With r2SCAN+rVV10, we obtain for the band of the O-H stretch of weakly hydrogen-bonded OH bonded to Si (2 modes per cell) at the reacting site after the step O-H* + HfCl4 → O-HfCl3* + HCl on α-cristobalite SiO2(101) with 4.9 single silanols per nm² (1.6 nm² cell) (remark: not checked against measurements; the product may have lower forms) an IR intensity per cell with the field normal to the surface of 82 km/mol.